DFT results

K on Ga's site in β-Ga2O3 [C2/m] (charge -1, spin 1/2, on the Ga site with 6 O at a mean 2.00 Å, about C1 symmetry, nucleus: Ga with 4 O at 1.81 to 1.91 Å, 1.91 Å from the atom with the most spin) was studied in DFT-HSE06 (remark: this charge is never the stable one), where its C_Q(⁶⁹Ga) equals 28.6 MHz, its asymmetry parameter of the electric-field-gradient (EFG) tensor equals 0.39, its spin density integrated over the atom's Voronoi cell equals -0.004 electrons, its atomic s spin population ρ_s (PAW sphere) equals -0.004 electrons, its local p-channel spin population (PAW-sphere projection) equals -0.009 electrons and its atomic d spin population ρ_d (PAW sphere) equals 0.005 electrons.

Within DD-PBE0 on HSE06 geometries, Zn substituting for Ga paired with As substituting for N in wurtzite GaN (charge 0, spin 1/2, about Cs symmetry, nucleus: Ga with 3 N at 1.92 to 1.93 Å and 1 As at 2.29 Å, 2.29 Å from the atom with the most spin) is found to have a C_Q(⁶⁹Ga) of 15.6 MHz and a spin density integrated over the atom's Voronoi cell of 0.011 electrons.